Simulation summary

With HISS, we obtain for CaIn2Ga2(100) in I4/mmm (film thickness 6.8 Å) (remark: doubtful: it includes the strain energy of another functional's geometry) a surface energy σ of 0.62 J/m2.
With r2SCAN+rVV10, we obtain for ScAlN2(001) in P4/nmm (film thickness 8.4 Å) a surface energy σ of 1.31 J/m2.
Calculations on ZrTiPt2Si2(010) in Pmc21 (film thickness 14.9 Å) with DFT-PBEsol yield a surface energy σ of 2.51 J/m2.
Calculations on ScOsGe(10-10) in P-62m (film thickness 18.0 Å) with DFT-PBEsol yield a surface energy σ of 2.32 J/m2.
With DFT-PBEsol, we obtain for V8Au(110) in I4/mmm (film thickness 18.8 Å) a surface energy σ of 3.28 J/m2.
With DFT-r2SCAN, we obtain for the (11-20) surface of Sr2SbBr in R-3m (4.7 Å film) a surface energy σ of 0.52 J/m2.
With MS0, we obtain for YIr4Ga6(001) in I-42m (film thickness 4.6 Å) (remark: doubtful: it includes the strain energy of another functional's geometry) a surface energy σ of 1.81 J/m2.
With DFT-PBEsol, we obtain for the (010) surface of InGa3N2Sb2 in Cm (7.6 Å film) a surface energy σ of 0.40 J/m2.
With DFT-HSE06, we obtain for the (001) surface of KLiO in Cmce (12.8 Å film) a surface energy σ of 0.84 J/m2.
Calculations on the (100) surface of Ba2O in P4/nmm (5.1 Å film) with PET-MAD-S 1.6 (machine-learned potential) yield a surface energy σ of 0.22 J/m2.
With DFT-PBEsol, we obtain for Ru2Co(0001) in P-3m1 (film thickness 12.6 Å) a surface energy σ of 2.81 J/m2.
Calculations on the (001) surface of Sc5Rh6Ga in Immm (6.7 Å film) with GAM (remark: doubtful: it includes the strain energy of another functional's geometry) yield a surface energy σ of 1.79 J/m2.
Calculations on the (100) surface of BaNiSnGe2 in I4mm (9.1 Å film) with SevenNet-0 (machine-learned potential) yield a surface energy σ of 0.40 J/m2.
Calculations on Mg4Pd5Cu(101) in P4/mmm (film thickness 12.3 Å) with DFT-PBEsol yield a surface energy σ of 1.71 J/m2.
With DFT-HSE06, we obtain for Nb2WMo6(001) in C2/m (film thickness 9.8 Å) (remark: doubtful: it includes the strain energy of another functional's geometry) a surface energy σ of 3.30 J/m2.
With WC, we obtain for the (010) surface of Ga2AlBAs4 in Cm (9.6 Å film) (remark: doubtful: it includes the strain energy of another functional's geometry) a surface energy σ of 0.64 J/m2.
Calculations on Mg3Y3Zn2Al(10-10) in P-62m (film thickness 19.7 Å) with DFT (LDA) (remark: doubtful: it includes the strain energy of another functional's geometry) yield a surface energy σ of 1.38 J/m2.
Calculations on Hf2Zn2Ga(110) in Cmmm (film thickness 8.0 Å) with DFT (LDA) (remark: doubtful: it includes the strain energy of another functional's geometry) yield a surface energy σ of 2.32 J/m2.
Calculations on Pd3Au3Ga2(10-10) in P-62m (film thickness 6.1 Å) with DFT-r2SCAN yield a surface energy σ of 1.17 J/m2.
With SevenNet-0 (machine-learned potential), we obtain for Zr3B4(010) in Immm (film thickness 8.8 Å) a surface energy σ of 2.59 J/m2.
With DFT-r2SCAN, we obtain for Pt2B(010) in Fddd (film thickness 6.4 Å) a surface energy σ of 1.58 J/m2.
Calculations on K2MnCl4Br2(101) in I4/mmm (film thickness 22.6 Å) with DFT-PBEsol yield a surface energy σ of 0.07 J/m2.
With HSEsol, we obtain for Hf2CoSn(100) in P21/m (film thickness 10.9 Å) (remark: doubtful: it includes the strain energy of another functional's geometry) a surface energy σ of 1.53 J/m2.
Calculations on the (110) surface of Pt5Cu in P4/mmm (5.8 Å film) with PET-OMat-S (machine-learned potential) yield a surface energy σ of 1.88 J/m2.